DFT results

* In7CrV8O32 [C2/m]: DFT (r2SCAN) cell volume per atom 13.3 Å^3/atom
* Ho2Ni2In [Cmmm]: r²SCAN+rVV10 Wulff shape elongation 1.06, flatness of the Wulff construction 1.01, Wulff area fraction of the main facet family 37.9 %, surface energy weighted by Wulff facet area fractions 1.54 J m⁻², nanoparticle formation energy (size 5 nm) -0.346 eV atom⁻¹, Wulff shape sphericity Ψ 0.95
* RuGa3 [#136], temperature: 300, doping: 20: scattering in proportion to the density of states in r²SCAN with spin-orbit coupling n-type Seebeck coefficient S (n = 10²⁰ cm⁻³, T = 300 K, scattering rate ∝ DOS) -77 μV/K, Seebeck coefficient at room temperature and a hole concentration of 10²⁰ cm⁻³ (scattering rate proportional to the DOS) 66 μV/K
* ZrZn3 [#194], (0001) slab, slab: large: RPBE E_ads(H) from RPBE -0.34 eV
* Zn2CoTeO6 [#15]: r²SCAN+U bulk elastic modulus 154 GPa
* AuCd-type MoIr, (001) slab: DFT-LDA surface energy σ 2.95 J m⁻²
* tetragonal gadolinium molybdate: DFT (r2SCAN) (remark: the magnetic order is undecided) highest magnetic moment on any atom 6.86 Bohr magnetons, μ0M 0.00 T, ferromagnetic stabilization energy relative to the lowest competing magnetic order 0.0 meV per magnetic atom
* BaNi2Ge2 [#139], (001) slab, NSP calculation: DFT (r2SCAN) surface energy σ 0.81 J m⁻²